Computed values

Crystal  Symmetry  Case  Method  Theoretical bandgap [eV]
FePt3Ni12  P4/mmm  at 4 GPa  r2SCAN meta-GGA  0.0
Cu3 Ir1 Mg4  P4/mmm  -  HSE06 hybrid DFT  0.0